ZnCu2SiTe2Se2 (space group No. 5); harmonic phonons in HSE06 (as a correction to r2SCAN's); per-axis RMS thermal displacement of Te atoms at 298 K from HSE06 0.1011 Å; average vibrational frequency of Te (HSE06) 120 cm^-1